CsLiTiO₃ in #63 was studied in r2SCAN meta-GGA, where its convex hull distance ΔE_hull equals 31 meV atom⁻¹, its cohesive energy of the solid equals 5.29 eV atom⁻¹ and its crystal density equals 3.85 g/cm3. Within r2SCAN meta-GGA, K₂TeO₄ in #70 is found to have an effective mass of electrons of 0.67 mₑ. Within r2SCAN meta-GGA, BaCa₂Ag₂ in #139 is found to have a reflectance at 450 nm of 61 %, a reflectance at 550 nm of 71 %, a reflectance at 633 nm of 76 % and a reflectance at 650 nm of 77 %. Within r2SCAN+U, Rb3Pu2Br8 in C2/m is found to have an avg. Bader charge (Rb) of 0.85 e, an avg. Bader charge (Pu) of 1.76 e and an avg. Bader charge (Br) of -0.76 e. Sr₈Ga₂Sn in #12 was studied in r2SCAN meta-GGA, where its Bader volume averaged over Sr sites equals 28.1 Å3, its Bader volume averaged over Ga sites equals 65.5 Å3 and its Bader volume averaged over Sn sites equals 74.9 Å3. ZrPdPt4 in Cmcm was studied in r2SCAN meta-GGA, where its free-carrier plasma frequency equals 3.96 eV, its √⟨v_F²⟩ equals 4.10 ×10⁵ m/s, its λ × ρ_0 equals 14.1 ×10⁻¹⁶ Ω m², its lowest plasma frequency ω_p equals 3.49 eV, its highest plasma frequency ω_p in any direction equals 4.32 eV and its figure of merit ρλ along the optimal transport axis equals 12.0 ×10⁻¹⁶ Ω m². Within HSE06 hybrid DFT, La₃SbSe₂ in #164 is found to have a calculated band gap in the presence of spin-orbit coupling of 0.00 eV. Ti₂FeGa₂ in #141 was studied in r2SCAN meta-GGA, where its Ga 4p PDOS per atom integrated over occupied states equals 2.5 and its band center ε_4p − E_F of occupied Ga states equals -2.97 eV.